Crystal & System & Functional & Remark & Activation energy [eV] & Back-reaction barrier from the surface-bound products [eV] & Overall E$_a$ (max. rise from any state to a later state, incl. desorption) [eV] \\
\hline
α-cristobalite SiO$_2$(101) with a single-silanol density of 4.9 nm⁻² & reaction O-H* + O-Mg(C5H5)* → (O)2Mg* + CpH (later ligand exchange; following O-H* + MgCp2 → O-Mg(C5H5)* + CpH; the grafted Mg is bonded to one O and one OH of the surface), 1.63 nm² cell & RPBE//r2SCAN+rVV10 & r2SCAN+rVV10 missed its lab check on barriers; a lower path may exist; may be largely strain & 0.52 & 0.45 & 0.52 \\